Relaxed structures from a DFT study of Sc at the Σ7 (321)[-111] symmetric tilt grain boundary in bcc Mo

They can include metastable forms and reference structures, such as a clean host or a free molecule. Learned potentials proposed many of the starting structures, and made any amorphous part.

A slab (Mo149Sc), relaxed in r2SCAN with the first 20 atoms held:
150
Lattice="7.2764 6.8065 0 -6.3669 6.8065 0 0 0 37.22" pbc="T T F"
Mo 0.014 1.483 17.141
Mo -3.624 8.29 17.141
Mo -0.895 8.29 17.141
Mo 1.833 8.29 17.141
Mo 4.562 8.29 17.141
Mo -2.746 5.765 18.059
Mo -0.018 5.765 18.059
Mo 2.711 5.765 18.059
Mo 5.44 5.765 18.059
Mo 1.801 12.571 18.059
Mo -0.871 1.008 19.441
Mo -4.51 7.814 19.441
Mo -1.781 7.814 19.441
Mo 0.948 7.814 19.441
Mo 3.676 7.814 19.441
Mo -1.858 3.556 19.504
Mo 0.871 3.555 19.504
Mo 3.599 3.556 19.504
Mo -0.039 10.362 19.504
Mo 2.69 10.362 19.504
Mo -2.744 5.788 6.525
Mo 0.002 5.809 6.494
Mo 5.421 5.79 6.513
Mo 2.686 5.928 6.484
Mo 1.83 12.62 6.506
Sc -2.75 10.062 6.83
Mo 0.774 3.376 7.239
Mo 0.095 10.181 7.245
Mo 2.691 10.201 7.242
Mo -1.84 3.379 7.26
Mo -1.783 7.695 8.017
Mo -4.546 7.779 7.992
Mo 0.916 7.78 7.967
Mo 3.642 7.779 7.969
Mo 6.359 7.754 7.966
Mo -3.606 5.327 8.834
Mo -0.867 5.347 8.834
Mo 1.888 5.3 8.78
Mo 4.582 5.316 8.8
Mo 0.946 12.138 8.823
Mo -0.901 9.708 9.621
Mo -2.691 2.902 9.664
Mo 0.035 2.897 9.662
Mo 2.762 2.887 9.657
Mo 1.864 9.707 9.677
Mo -5.44 7.266 10.507
Mo -2.698 7.269 10.521
Mo 0.044 7.265 10.516
Mo 2.759 7.268 10.502
Mo 5.48 7.255 10.5
Mo -1.808 4.836 11.375
Mo 0.921 4.839 11.363
Mo 3.646 4.826 11.363
Mo 0.007 11.633 11.366
Mo 2.736 11.635 11.377
Mo -0.895 2.406 12.204
Mo 1.835 2.406 12.183
Mo -1.804 9.209 12.198
Mo 0.915 9.207 12.196
Mo 3.654 9.204 12.204
Mo -3.633 6.786 13.039
Mo -0.9 6.779 13.044
Mo 1.83 6.776 13.041
Mo 4.554 6.775 13.036
Mo 0.914 13.591 13.035
Mo -2.715 4.348 13.896
Mo 0.019 4.343 13.889
Mo 2.743 4.346 13.887
Mo -0.896 11.153 13.889
Mo 1.833 11.152 13.892
Mo 0.918 1.927 14.713
Mo -2.722 8.735 14.7
Mo 0.01 8.734 14.704
Mo 2.738 8.733 14.706
Mo 5.467 8.734 14.706
Mo -4.549 6.284 15.542
Mo -1.817 6.284 15.542
Mo 0.911 6.284 15.544
Mo 3.64 6.283 15.542
Mo 6.367 6.282 15.543
Mo -0.896 3.864 16.476
Mo 1.832 3.864 16.475
Mo -1.806 10.669 16.474
Mo 0.923 10.671 16.474
Mo 3.652 10.67 16.475
Mo -2.75 5.81 20.866
Mo -0.02 5.81 20.867
Mo 2.709 5.809 20.866
Mo 5.437 5.81 20.866
Mo 1.799 12.616 20.867
Mo 0.005 1.531 21.751
Mo -3.633 8.337 21.752
Mo -0.904 8.337 21.752
Mo 1.825 8.337 21.752
Mo 4.554 8.337 21.752
Mo -3.628 3.906 22.439
Mo -0.9 3.906 22.439
Mo 1.829 3.906 22.44
Mo -1.809 10.713 22.44
Mo 0.919 10.712 22.44
Mo -4.562 6.331 23.366
Mo -1.834 6.331 23.366
Mo 0.896 6.331 23.366
Mo 3.624 6.331 23.366
Mo 6.353 6.331 23.366
Mo -1.83 1.97 24.19
Mo 0.898 1.971 24.19
Mo -2.74 8.777 24.19
Mo -0.011 8.777 24.19
Mo 2.717 8.777 24.19
Mo -2.734 4.385 25.005
Mo -0.005 4.385 25.005
Mo 2.724 4.385 25.005
Mo -0.915 11.191 25.005
Mo 1.814 11.191 25.005
Mo -0.007 0.011 25.859
Mo -3.646 6.817 25.859
Mo -0.917 6.817 25.859
Mo 1.812 6.817 25.859
Mo 4.54 6.817 25.859
Mo -0.896 2.453 26.721
Mo 1.833 2.453 26.721
Mo -1.805 9.259 26.721
Mo 0.924 9.259 26.721
Mo 3.652 9.259 26.721
Mo -4.525 4.878 27.568
Mo -1.796 4.878 27.568
Mo 0.932 4.878 27.568
Mo 3.661 4.878 27.568
Mo 0.023 11.684 27.567
Mo -5.441 7.313 28.402
Mo -2.712 7.313 28.402
Mo 0.017 7.313 28.402
Mo 2.745 7.313 28.402
Mo 5.474 7.313 28.402
Mo -2.735 2.933 29.27
Mo -0.007 2.933 29.27
Mo 2.722 2.933 29.27
Mo -0.916 9.739 29.27
Mo 1.812 9.739 29.27
Mo -3.696 5.358 29.974
Mo -0.967 5.358 29.974
Mo 1.762 5.358 29.974
Mo 4.49 5.358 29.974
Mo 0.852 12.164 29.974
Mo -4.577 7.756 30.718
Mo -1.848 7.756 30.718
Mo 0.881 7.756 30.718
Mo 3.609 7.756 30.718
Mo 6.338 7.756 30.718
